Calculated properties

Compound & Symmetry & System & Theory & Result \\
\hline
Nb$_{2}$BaO$_{6}$ & C2/m & -1.6% uniaxial strain along [001] & DFT-PBEsol & E(ε) − E(0) 1.629 meV/atom; tension-positive uniaxial stress -2.153 GPa \\
BaKSeCl & P4/mmm & - & DFT (r2SCAN) & lowest optical phonon frequency at Γ (imaginary shown as negative) 60.72 cm-1; average lattice thermal conductivity at 300 K 3.761 W/(m·K); in-plane (⊥ c) lattice thermal conductivity at 300 K 4.081 W/(m·K); isotropic average of the lattice thermal conductivity tensor at 300 K in the absence of isotopic disorder 3.811 W/(m·K) \\